PH3 adsorbed on dried amorphous SiO2 surface exposing strained Si sites (free OH density 1.4 nm⁻²) (1.45 nm² surface unit cell, gas-phase pressure of 10 Pa) was studied in transition-state theory on optB88-vdW//r2SCAN+rVV10 (remark: not checked against measurements; one patch of a glass that a learned potential made; the slab has a lower form), where its log10 of the equilibrium fractional coverage by the intact molecule at 250 °C, ignoring reactions equals -5.7. Trihydrido(trimethylamine)aluminium adsorbed on bare ruthenium(0001) (1.01 nm² surface unit cell, gas-phase pressure of 10 Pa) was studied in transition-state theory on optB88-vdW//r2SCAN+rVV10 (remark: not checked against measurements), where its log10 of the equilibrium fractional coverage by the intact molecule at 250 °C, ignoring reactions equals 0.0.